Simulation summary

When Ag3Te4Zr (#215) is calculated with r2SCAN+rVV10, the volume-specific absorption cross-section σ_abs/V of a small sphere in H₂O (400–700 nm) is 4.8 μm²/μm³ and the volume-specific absorption cross-section σ_abs/V of a small sphere in H₂O (700–1350 nm) is 7.3 μm²/μm³. We ran DFT-r2SCAN on Al2FeMn (#139) and found that its volume-specific absorption cross-section σ_abs/V of a small sphere in H₂O (400–700 nm) is 13 μm²/μm³ and its volume-specific absorption cross-section σ_abs/V of a small sphere in H₂O (700–1350 nm) is 4.4 μm²/μm³. We ran DFT-r2SCAN on Cu2InPd8 (#12) and found that its volume-specific absorption cross-section σ_abs/V of a small sphere in H₂O (400–700 nm) is 18 μm²/μm³ and its volume-specific absorption cross-section σ_abs/V of a small sphere in H₂O (700–1350 nm) is 4.0 μm²/μm³. When Ni2SiTa3 (#227) is calculated with DFT-r2SCAN, the volume-specific absorption cross-section σ_abs/V of a small sphere in H₂O (400–700 nm) is 13 μm²/μm³ and the volume-specific absorption cross-section σ_abs/V of a small sphere in H₂O (700–1350 nm) is 4.2 μm²/μm³. We ran DFT-r2SCAN on Au5In6 (#12) and found that its volume-specific absorption cross-section σ_abs/V of a small sphere in H₂O (400–700 nm) is 10 μm²/μm³ and its volume-specific absorption cross-section σ_abs/V of a small sphere in H₂O (700–1350 nm) is 2.0 μm²/μm³. We ran DFT-r2SCAN on AuC2La2 (#15) and found that its volume-specific absorption cross-section σ_abs/V of a small sphere in H₂O (400–700 nm) is 26 μm²/μm³ and its volume-specific absorption cross-section σ_abs/V of a small sphere in H₂O (700–1350 nm) is 8.0 μm²/μm³. When BNi2 (#62) is calculated with DFT-r2SCAN, the volume-specific absorption cross-section σ_abs/V of a small sphere in H₂O (400–700 nm) is 15 μm²/μm³ and the volume-specific absorption cross-section σ_abs/V of a small sphere in H₂O (700–1350 nm) is 5.5 μm²/μm³. When CaGa2MgPt2 (#164) is calculated with DFT-r2SCAN, the volume-specific absorption cross-section σ_abs/V of a small sphere in H₂O (400–700 nm) is 29 μm²/μm³ and the volume-specific absorption cross-section σ_abs/V of a small sphere in H₂O (700–1350 nm) is 5.0 μm²/μm³.